Calculated properties

Q: What does DFT (r2SCAN) give for MnMoWTi in No. 216?
A: The colour parameter L* is 81, the a* is -1, the b* (CIELAB color) is -1 and the CIELAB chroma is 2.